Formula & Symmetry & System & Functional & Electron affinity [eV] \\
\hline
BaBi2O6 (010) & Fddd, No. 70 & 4.0 Å thick film & DFT (r2SCAN) & 5.1 \\